DFT results

Sn5Te6 (R-3m), neutral vacant tellurium site, Wyckoff 6c, x = 0, y = 0, z = 0.19, tellurium-rich by r²SCAN+rVV10 → defect formation energy 1.2 eV
Sr2NiIrO6 (P21/c), neutral vacant strontium site, Sr-rich by r²SCAN+U → defect formation energy 8.8 eV
TiSnO4 (I41md), neutral vacant oxygen site, 8b position, fractional coordinates (0, 0.19, 0.76), oxygen-rich conditions by DFT (r2SCAN) → defect formation energy 4.1 eV
tantalum monoarsenide (I41md), neutral vacant tantalum site, Ta-rich by DFT (r2SCAN) → defect formation energy 3.1 eV
BaCo2(AsO4)2 (R-3), neutral Co vacancy, Co-rich by r²SCAN+U → defect formation energy 4.0 eV
In2TeS2 (I41md), neutral vacant sulfur site, S-rich by r²SCAN+rVV10 → defect formation energy 2.0 eV
ZrS3 (Cmcm), neutral S vacancy, site 8g at 0.2 0.91 0.25, S-rich by r²SCAN+rVV10 → defect formation energy 0.6 eV
In3AlP4 (P-43m), neutral vacant phosphorus site, P-rich by DFT (r2SCAN) → defect formation energy 3.3 eV
SiAsTe3 (R-3), neutral Te vacancy, Te-rich by r²SCAN+rVV10 → defect formation energy 1.5 eV
CrB-type tantalum monoboride, neutral vacant boron site, B-rich by DFT (r2SCAN) → defect formation energy 2.7 eV
Mn2Sc2O7 (Fd-3m), neutral Sc vacancy, Sc-rich by r²SCAN+U → defect formation energy 13.8 eV
α-quartz germanium(IV) oxide (P3121), neutral vacant oxygen site, O-rich by DFT (r2SCAN) → defect formation energy 3.3 eV
antifluorite magnesium methanide, neutral vacant magnesium site, Mg-rich by DFT (r2SCAN) → defect formation energy 1.6 eV
Ni(VO)2(PO4)2·4H2O (I4/m), neutral vacant oxygen site, Wyckoff position 8h (0.2, 0.74, 0), in the O-rich limit by r²SCAN+U → defect formation energy 3.8 eV
TaW3 (P4/mmm), neutral vacant tantalum site, Ta-rich by DFT (r2SCAN) → defect formation energy 5.1 eV
Ba2CuGa3Al4 (P-4m2), neutral vacant gallium site, 1b position, fractional coordinates (0.5, 0.5, 0), gallium-rich conditions by DFT (r2SCAN) → defect formation energy 1.4 eV